compound & system & theory & remark & vertical level above valence band of 4H-SiC (charge -3 to -2) [eV] & relaxation energy after the vertical transition (charge -3 to -2) [eV] & mass-weighted displacement ΔQ between the charge states (-2/-3) [amu^½ Å] \\
\hline
a Si vacancy near the interface of nitrided SiO2 on the polar faces of 4H-SiC & 5.8 Å into the 4H-SiC from interface 1, the Si face, (0001), of 4H-SiC against nitrided SiO2, at a site bonded to 4 C & hybrid DFT (HSE06) & one site in one model; one charge is only metastable; this method missed its lab check; includes rebonding & 2.49 & 0.96 & 5.5 \\